First-principles data

Formula, Case, Method, Remark, Result
gas-phase ion-pair formation e⁻ + Si(SiMe3)Cl3 → SiCl3⁻ + SiMe3⁺ + e⁻, -, CCSD(T)//ωB97X-D3(BJ), not checked against measurements, thermochemical threshold E_th(0 K) 6.96 eV
amorphous In-Ga-Zn oxide (In:Ga:Zn = 5:1:6), "Zn atom (bonded to 4 O; 3.64 Å from the defect) at an O vacancy (charge +2; the missing O was bonded to 2 In and 2 Zn; nearest metals Zn at 2.1 Å, In at 2.2 Å, In at 2.3 Å, Zn at 2.4 Å and Zn at 3.2 Å)", LAK on r2SCAN geometries, such values missed their lab check; a learned potential made the glass, ⁶⁷Zn NQCC (C_Q) 23.5 MHz
"Ru(0001), with a full layer of H in fcc hollows", "Cl atom (bonded to P; one of 3 alike) of intact adsorbed PCl3, coverage 0.99 per nm²", RPBE ΔSCF on r2SCAN+rVV10 geometries, not checked against measurements, Cl 2p3/2 binding energy shift relative to Cl bonded to P in gas-phase PCl₃ (work function of the adsorbate-free surface added) -2.14 eV
TMS-functionalized α-cristobalite SiO₂(101) with 2.4 O-TMS and 2.4 OH per nm², "C atom (in a molecule with no bond to the surface; bonded to 2 H, O and C) of intact adsorbed BuOH, adsorbed at an areal density of 0.61/nm²", HSE06 ΔSCF on r2SCAN+rVV10 geometries, "its lab check passed, but had no case like this; one of several forms of this termination", BE(C 1s) relative to E_vac of the surface prior to adsorption (single-line experimental calibration) 291.04 eV
zinc-blende InP, "silicon-for-indium substitution complexed with a phosphorus vacancy defect (Si_In–Vac_P), charge +1, spin 1/2, about Cs symmetry, nucleus: In with 3 P at 2.59 to 2.67 Å and 1 In at 3.22 Å, 4.13 Å from the atom with the most spin, mean of 2 alike", DFT-HSE06, the isotropic part lacks core polarization, ¹¹⁵In hyperfine A-tensor eigenvalue with the smallest absolute value 218 MHz; principal ¹¹⁵In hyperfine coupling constant of intermediate magnitude 224 MHz; largest-magnitude principal value of the ¹¹⁵In hyperfine tensor 243 MHz
gaseous In(iPr-fmd)2, "name: bis(N,N'-diisopropylformamidinato)indium", binary-encounter-Bethe (BEB) theory on G0W0 levels//ωB97X-D3(BJ), not checked against measurements, peak position of the electron-impact ionization cross section 73 eV
H interstitial in amorphous In-Si-O (In:Si = 14:1), "in charge state -1, with hydrogen bound to three indium atoms (1.94, 2.14, 2.19 Å) and 2.44 Å from the nearest oxygen", DFT-r2SCAN, a learned potential made the glass; this method's wavenumbers just missed their lab check, highest harmonic vibrational frequency of H 1327 cm^-1; Q_B(H) -0.49 e
parallel-plate capacitor of wurtzite-type AlN(0001) with both Pt(111) plates grounded, "8 cation planes thick, fcc Pt strained to fit the film, abrupt single-domain model, with 1 N removed and 1 O added for each outermost cation at its top interface, at the top electrode", TASK on r2SCAN+rVV10 geometries, the same calculation in r2SCAN+rVV10 missed its lab check; an electrode reconstructed; includes any change in the interface's bonding, electron barrier change ΔΦ_n upon polarization switching (away from the electrode minus toward it) 2.34 eV